At the optPBE-vdW level, a silicon dopant on an aluminum site (4-fold site) in Al$_{3}$ZnAg$_{4}$La$_{2}$ (space group C222) (1 of 9 replaced) shows a density of states within about 0.4 eV of the Fermi level of 0.640 states/eV per atom. At the vdW-DF3-opt2 level, Ta5Pt3 (space group Cmmm) shows a density of states within about 0.4 eV of the Fermi level of 0.776 states/eV per atom. At the HISS level, a neutral selenium interstitial in PtSc$_{6}$Se$_{2}$ (space group P-62m) (supercell size: 27 atoms) shows a density of states within about 0.4 eV of the Fermi level of 0.501 states/eV per atom. At the LDA+SOC level, substitutional arsenic in bcc Nb (x_As = 12.5%) shows a density of states within about 0.4 eV of the Fermi level of 0.717 states/eV per atom. According to LDA, B2 AlNi has a density of states within about 0.4 eV of the Fermi level of 0.435 states/eV per atom. At the optPBE-vdW level, a neutral palladium antisite on the copper site (next to 6 Cu and 8 Pd) in Cu$_{5}$Pd$_{6}$Ge (space group Immm) (supercell size: 24 atoms) shows a density of states within about 0.4 eV of the Fermi level of 0.338 states/eV per atom. At the r2SCAN+rVV10 level, WPdNi4 (space group F-43m) shows a density of states within about 0.4 eV of the Fermi level of 0.788 states/eV per atom. At the OFR2 level, a neutral copper vacancy defect (next to 7 Al and 3 Cu) in Al$_{7}$Cu$_{5}$Zr (space group C2) (supercell size: 26 atoms) shows a density of states within about 0.4 eV of the Fermi level of 0.270 states/eV per atom. According to rMGGAC, AsTe (space group Fm-3m) has a density of states within about 0.4 eV of the Fermi level of 0.487 states/eV per atom. At the HISS level, a neutral Hf-on-Cu antisite (11-fold site) in SrHfCu4Al2 (space group P-6m2) (32-atom cell) shows a density of states within about 0.4 eV of the Fermi level of 0.405 states/eV per atom. At the optB86b-vdW level, a neutral gallium interstitial in Ga$_{5}$InMg$_{6}$ (space group C2/m) (supercell size: 24 atoms) shows a density of states within about 0.4 eV of the Fermi level of 0.358 states/eV per atom. At the r2SCAN+SOC level, a neutral strontium vacancy defect in SnIr$_{4}$Sr$_{2}$Sb$_{3}$ (space group P-4m2) (supercell size: 30 atoms) shows a density of states within about 0.4 eV of the Fermi level of 0.527 states/eV per atom.